Computed values

Formula & Symmetry & System & Theory & Remark & Result \\
\hline
M'-yttrium tantalate(010) surface & P2/c, No. 13 & 10.8 Å film & HSE06@PBE & - & valence band maximum below the vacuum level 8.8 eV \\
CdLa2Si(010) surface & Amm2, No. 38 & 4.5 Å film & DFT-PBE & - & DOS near E_F (about ±0.2 eV) 1.271 states/eV per atom \\
GeSiO4 & C2221 & (110) surface, 10.0 Å film & PBE0@PBE & - & theoretical E_g 6.6 eV \\
NbSi3C4 & P3m1, No. 156 & - & DFT-PBE & - & cell volume per atom 11 Å3/atom \\
Ga4B2Sb3P3 & P1 & - & DFT (r2SCAN) & doubtful: it includes the strain energy of another functional's geometry & formation energy per atom -0.1 eV/atom \\
Fe2PtPd & P4/mmm & - & EAM (force field) & - & bulk modulus B_0 190 GPa \\
Sn2TiHfS5Se3 & Pm, No. 6 & - & DFT (LDA) & doubtful: it includes the strain energy of another functional's geometry & formation energy per atom -0.9 eV/atom \\
Y3InN4 & Pm-3m & - & DFT-PBEsol & - & formation energy per atom -1.3 eV/atom \\
Ni3Pd3GeSi2 & P3, No. 143 & As dopant on a Si site (AsSi) (next to 3 Ni and 6 Pd), 1 in 6 & DFT-PBE & - & substitution energy 0.8 eV \\
Ga2YLaO6 & R32, No. 155 & - & DFT-PBE & - & m_e* 0.49 m_e \\
Zn3MgSi4O12 & C2, No. 5 & - & SevenNet-0 (machine-learned potential) & - & isotropic aggregate V_S 3.153 km/s; Debye characteristic temperature from elastic data 434.8 K \\
nantokite (copper(I) chloride) & - & (110) facet, 9.4 Å film & DFT (LDA) & - & conduction band minimum below the vacuum level 4.5 eV \\
TaCrC2(10-10) surface & R-3m, No. 166 & 4.4 Å film & MACE-MPA-0 (machine-learned potential) & - & surface energy γ 2.7 J m-2 \\
TaNb2CN2 & P3m1 & - & DFT (r2SCAN) & - & DOS near E_F (about ±0.4 eV) 0.381 states/eV per atom \\
LiRuGa2 & Fm-3m & (110) surface, 6.4 Å film & DFT-PBE & - & surface energy γ 1.0 J m-2 \\
BiNbLi2O6 & R3, No. 146 & neutral Bi vacancy (VBi), 40-atom cell & TPSS & doubtful: the moment doesn't fit the electron count, so bands are partly filled on this k-mesh & net μ_spin per cell 1.762 μ_B; largest atomic spin magnetic moment 0.428 μ_B \\